DFT results

We ran hybrid DFT (HSE06) on Bi3Sb3WO12 in #146 (remark: doubtful: it includes the strain energy of another functional's geometry) and found that its energy of mixing from Bi6WO12 and Sb6WO12 in the R-3 structure is 8.007 meV/atom.